Within HSE06 hybrid DFT, the Al-Mg pair (Al_Ga–Mg_Ga) in wurtzite GaN (#186) (charge 0, spin 1/2, about C1 symmetry, nucleus: Ga with 4 N at 1.91 to 1.96 Å, 1.91 Å from the atom with the most spin, the higher in isotropic coupling's size of 2 such) (remark: may not be the lowest state of this charge; not fully relaxed; the cell is far too small for this state; the isotropic part lacks core polarization) is found to have an isotropic ⁶⁹Ga hyperfine coupling a of -34.4 MHz and an axial ⁶⁹Ga hyperfine coupling b (A∥ = a + 2b) of 0.60 MHz.
The Ti-Zn pair (Ti_Ga–Zn_Ga) in β-Ga₂O₃ (#12) (charge +1, spin 1/2, on the Ga site with 4 O at a mean 1.84 Å and the Ga site with 6 O at a mean 2.00 Å, about C1 symmetry, nucleus: Ga with 4 O at 1.81 to 1.91 Å, 1.91 Å from the atom with the most spin) was studied in r2SCAN on HSE06 geometries (remark: the isotropic part lacks core polarization; in a test radical the isotropic part was over 25% off the all-electron value), where its isotropic ⁶⁹Ga hyperfine coupling a equals -64.6 MHz and its axial ⁶⁹Ga hyperfine coupling b (A∥ = a + 2b) equals -1.27 MHz.
Cd on Ga's site next to a vacancy of P in zinc-blende GaP (F-43m) (charge +1, spin 1/2, about Cs symmetry, nucleus: Ga with 4 P at 2.36 to 2.39 Å, 3.68 Å from the atom with the most spin, mean of 2 alike, the lower in isotropic coupling's size of 2 such) was studied in DD-PBE0 on HSE06 geometries (remark: this charge is never the stable one; the isotropic part lacks core polarization), where its isotropic ⁶⁹Ga hyperfine coupling a equals 15.2 MHz and its axial ⁶⁹Ga hyperfine coupling b (A∥ = a + 2b) equals 1.96 MHz.
Within DD-PBE0 on HSE06 geometries, the Ga-vacancy pair (Ga_As–V_As) in ZB GaAs (charge +2, spin 1/2, about Cs symmetry, nucleus: Ga with 3 As at 2.43 to 2.47 Å and 1 Ga at 2.46 Å, 2.46 Å from the atom with the most spin, mean of 2 alike) (remark: probably depends on the cell's size; the isotropic part lacks core polarization) is found to have an isotropic ⁶⁹Ga hyperfine coupling a of 237 MHz and an axial ⁶⁹Ga hyperfine coupling b (A∥ = a + 2b) of 37.1 MHz.